At the ωB97X-D3(BJ) level, gaseous BaF⁺ (singlet, cation of: barium monofluoride) shows a r(Ba-F) of 2.085 Å.
According to ωB97X-D3(BJ), gaseous BaF2 (name: barium difluoride) has a center-to-ligand Ba-F separation of 2.223 Å and a F–Ba–F valence angle of 122 degrees.